Simulation summary

r2SCAN+U+rVV10 predicts that CuMnBr6 (C2/m) has a size of the Mn NMR quadrupolar coupling CQ of 18.0 MHz and a highest zero-field quadrupole resonance frequency of the Mn nuclei of 5.40 MHz.
r2SCAN gives ScFeGe3 (Pbcm) a number of electrons in occupied 3d states per Sc atom of 1.9, a normalized first moment of the occupied Sc 3d projected density of states about EF of -1.84 eV, a number of electrons in occupied 3d states per Fe atom of 6.8, a normalized first moment of the occupied Fe 3d projected density of states about EF of -2.61 eV, a number of electrons in occupied 4s states per Ge atom of 1.5 and a normalized first moment of the occupied Ge 4s projected density of states about EF of -8.37 eV.
r2SCAN predicts that CuZn2MnS4 (I-42m) has a reflectance at a wavelength of 450 nm of 19 %, a reflectance at a wavelength of 550 nm of 14 %, a reflectance at a wavelength of 633 nm of 11 % and a reflectance at a wavelength of 650 nm of 11 %.
r2SCAN+rVV10 predicts that Sc3Se4 (R-3m) has a bulk modulus K of 42 GPa.
HSE06 gives K2GdIrO6 (Fm-3m) a computed lowest direct bandgap of 0.93 eV.
r2SCAN gives Y2RhIrSi4 (Amm2) a zz component of the Rh electric-field-gradient tensor in its principal axis system of 1.45 ×10²¹ V/m² and a Rh-site field-gradient asymmetry parameter of 0.63.
r2SCAN gives CaMg2Al2 (I4/mmm) a size of the Mg NMR quadrupolar coupling CQ of 3.30 MHz, a highest zero-field quadrupole resonance frequency of the Mg nuclei of 0.990 MHz, a zz component of the Al electric-field-gradient tensor in its principal axis system of -1.85 ×10²¹ V/m², an Al-site field-gradient asymmetry parameter of 0.00, a size of the Al NMR quadrupolar coupling CQ of 6.56 MHz and a highest zero-field quadrupole resonance frequency of the Al nuclei of 1.97 MHz.
r2SCAN predicts that Y3Rh8Pt (R-3m) has a NN Rh–Rh separation of 2.60 Å, a distance between the nearest rhodium and platinum atoms of 2.69 Å and a distance between the nearest yttrium and rhodium atoms of 3.00 Å.
r2SCAN+U+rVV10 predicts that Cs3KMn2Cl8 (P-3m1) has a number of electrons in occupied 3p states per Cl atom of 5.7 and a Cl 3p-band center vs. VBM (occupied states) of -1.72 eV.
r2SCAN predicts that RbKSi2O5 (P21/c) has a ΔE_hull of 0.0 meV/atom, a cohesive energy per atom of 5.53 eV atom⁻¹ and a calculated density of 2.97 g cm⁻³.
r2SCAN gives MgTa2O6 (P321) a hole effective mass mh* in the (001) plane of 9.3 m_0 and a hole effective mass along the c axis of 1.6 m_0.
HSE06 gives Mn3CrSn2(PO4)6 (P1) a maximum magnitude of the atomic-sphere moment μ(Mn) of 4.13 μ_B and a maximum magnitude of the atomic-sphere moment μ(Cr) of 2.40 μ_B.
r2SCAN+rVV10 predicts that CsKTlCl3 (P21/m) has an E_form of -1.9 eV atom⁻¹.
r2SCAN gives Y6CoS5 (C2/m) a distance between the nearest yttrium and cobalt atoms of 2.64 Å and a distance between the nearest yttrium and sulfur atoms of 2.79 Å.
r2SCAN+U gives Na2Ni3(PO4)2(OH)2 (C2/m) a K/μ of 2.19, a speed of longitudinal sound waves of 6.37 km s⁻¹, a transverse speed of sound of 3.40 km s⁻¹, an average sound velocity of 3.80 km s⁻¹, a TD of 521 K and a κ_min of 1.6 W/(m·K).
r2SCAN gives Nb3W4Cr (P4/mmm) an electronic density of states at the Fermi level N(EF) of 0.47 per eV per atom.
r2SCAN+rVV10 gives Bi3SbAs4 (Pm-3m) an interband contribution to ε2 at 0.5 eV of 356, an interband contribution to ε2 at 0.75 eV of 451, an interband contribution to ε2 at 1 eV of 172, an interband contribution to ε2 at 1.25 eV of 76, an interband contribution to ε2 at 1.5 eV of 37 and an interband contribution to ε2 at 2 eV of 12.
r2SCAN predicts that CuAl2(P2O7)2 (P21/c) has an E_form of -2.5 eV atom⁻¹.
HSE06 gives Ca4SbAsN (Cmcm) a computed band gap with SOC of 0.00 eV.
r2SCAN predicts that HfFe (Pm-3m) has an ε′(633 nm) of 7.3 and an ε″(633 nm) of 21.
r2SCAN predicts that NiPd4Pt2 (Cmmm) has a maximum ρλ over the transport axes of 13.6 ×10⁻¹⁶ Ω m² and a transport spin polarization Pt of 4 %.
r2SCAN+rVV10 predicts that CsAcSeS (R3m) has an energy separation ΔE to the next valence band of 0.00 eV.
r2SCAN predicts that YBi7Ti6O24 (P1) has an elastic modulus c45 of -0.6 GPa, an elastic modulus c46 of -0.1 GPa and an elastic modulus c56 of 3.6 GPa.
r2SCAN+rVV10 gives C2H9Ag2N2S3Sb (Pc) a computed min. direct gap (incl. SOC) of 2.47 eV.
r2SCAN gives Ta2Nb3In (P4/mmm) a spectral extent of optical hyperbolicity of 0.00 eV and an average interband ε₂ between 800 and 2500 nm of 51.
r2SCAN+rVV10 predicts that K4Ce3AcSe8 (R-3m) has a number of electrons in occupied 5f states per Ac atom of 0.4, an Ac 5f-band center vs. VBM (occupied states) of -2.30 eV, a number of electrons in occupied 4p states per Se atom of 4.8 and a Se 4p-band center vs. VBM (occupied states) of -2.55 eV.
r2SCAN gives HfFeIrSn (F-43m) an interband contribution to ε2 at 0.5 eV of 48, an interband contribution to ε2 at 0.75 eV of 26, an interband contribution to ε2 at 1 eV of 19, an interband contribution to ε2 at 1.25 eV of 17, an interband contribution to ε2 at 1.5 eV of 18 and an interband contribution to ε2 at 2 eV of 13.
r2SCAN predicts that AgMnUSe4 (Imma) has an absolute local spin moment on Mn including SOC of 4.11 μ_B, an absolute local spin moment on U including SOC of 1.71 μ_B and a total spin moment (SOC included) of 5.93 μB per formula unit.
r2SCAN+rVV10 gives Nb3VTe8 (P-6m2) a cell volume per atom of 27 Å³/atom.
r2SCAN+rVV10 shifted to the HSE06 gap gives Cs3NdSm2Te6 (C2/m) a refractive index along c* at a wavelength of 589 nm of 2.64, a refractive index n along [010] at λ = 589 nm of 2.89 and an a-axis refractive index at 589 nm of 2.89.
r2SCAN gives La3NiPt2ZnSn2 (Amm2) an average QTAIM atomic volume of La of 21.4 Å3, an average QTAIM atomic volume of Ni of 17.2 Å3, an average QTAIM atomic volume of Pt of 27.3 Å3, an average QTAIM atomic volume of Zn of 18.4 Å3 and an average QTAIM atomic volume of Sn of 24.8 Å3.
r2SCAN predicts that Ta3Pt5 (P4/mmm) has an average Ta Bader charge of 1.72 e and an average Pt Bader charge of -1.03 e.